First-principles data

CsCoP (P4/nmm) | DFT (r2SCAN) | formation energy from the elements -0.48 eV per atom